* O12 P4 Sn1 Zn1 (C2/c): DFT-r2SCAN mass per unit volume 3.38 g/cm3, formation energy ΔE$_{cp}$ relative to the most competing phases 82 meV per atom, crystal binding energy relative to isolated atoms 5.01 eV per atom
* Al1 Cu2 Ni3 (P$\bar{3}$m1): DFT-PBEsol mass per unit volume 8.27 g/cm3, formation energy ΔE$_{cp}$ relative to the most competing phases 36 meV per atom, total DOS at the Fermi energy 0.76 per eV per atom
* Ag16Ga7Al8SbS32 (P1), no spin: r2SCANh mass per unit volume 4.30 g/cm3
* Ba24 Cr7 Mo1 O48 (Cm): DFT-r2SCAN mass per unit volume 4.62 g/cm3, formation energy ΔE$_{cp}$ relative to the most competing phases 24 meV per atom, crystal binding energy relative to isolated atoms 5.34 eV per atom
* K2TiTe3O12 (R-3m): DFT-r2SCAN mass per unit volume 4.51 g/cm3, crystal binding energy relative to isolated atoms 4.31 eV per atom
* Tb2AuSb4 (P-4m2): r2SCAN+rVV10 mass per unit volume 9.09 g/cm3, formation energy ΔE$_{cp}$ relative to the most competing phases 32 meV per atom, total DOS at the Fermi energy 0.38 per eV per atom
* C6 Nb5 Zr1 (C2/m), nonmagnetic calculation: DFT-r2SCAN mass per unit volume 7.54 g/cm3, crystal binding energy relative to isolated atoms 7.66 eV per atom, total DOS at the Fermi energy 0.356 per eV per atom
* Ga1 O6 Sb3 (Cmc2$_1$): DFT-r2SCAN mass per unit volume 5.49 g/cm3, formation energy ΔE$_{cp}$ relative to the most competing phases 144 meV per atom, crystal binding energy relative to isolated atoms 4.18 eV per atom
* Ir1 La6 O12 (R$\bar{3}$): r2SCAN+rVV10 mass per unit volume 6.71 g/cm3, formation energy ΔE$_{cp}$ relative to the most competing phases -1 meV per atom, crystal binding energy relative to isolated atoms 6.71 eV per atom
* Ca1 Cd2 Te3 (Cc): r2SCAN+rVV10 mass per unit volume 4.78 g/cm3, formation energy ΔE$_{cp}$ relative to the most competing phases 135 meV per atom, crystal binding energy relative to isolated atoms 2.92 eV per atom
* Cu2 P1 Se3 (Pnnm): r2SCAN+rVV10 mass per unit volume 5.23 g/cm3, formation energy ΔE$_{cp}$ relative to the most competing phases 14 meV per atom, crystal binding energy relative to isolated atoms 3.49 eV per atom
* A15 W: DFT-r2SCAN mass per unit volume 18.92 g/cm3, formation energy ΔE$_{cp}$ relative to the most competing phases 111 meV per atom, crystal binding energy relative to isolated atoms 7.86 eV per atom, total DOS at the Fermi energy 0.30 per eV per atom; vs measured: density 19.1 g/cm³ (β (A15, Cr3Si type), pycnometric); W (Im-3m): cohesive energy 8.8 eV per atom (sublimation energy)
* Al5 Se8 (F$\bar{4}$3m): DFT-r2SCAN mass per unit volume 4.47 g/cm3, formation energy ΔE$_{cp}$ relative to the most competing phases 84 meV per atom, crystal binding energy relative to isolated atoms 3.82 eV per atom, total DOS at the Fermi energy 0.61 per eV per atom
* ternary skutterudite Rh$_2$Ge$_3$S$_3$: DFT-r2SCAN mass per unit volume 6.00 g/cm3, formation energy ΔE$_{cp}$ relative to the most competing phases -84 meV per atom, crystal binding energy relative to isolated atoms 4.54 eV per atom; vs measured: RhGe1.5S1.5 (alloy, skutterudite-type): density 6.09 g/cm³ (298 K, X-ray diffraction)
* Mg16 Mn1 O48 Sn15 (R3): r2SCANh mass per unit volume 5.61 g/cm3, formation energy ΔE$_{cp}$ relative to the most competing phases 18 meV per atom
* Cr2 La1 O6 Pr1 (Pmc2$_1$): r2SCAN+rVV10 mass per unit volume 6.88 g/cm3, formation energy ΔE$_{cp}$ relative to the most competing phases -1 meV per atom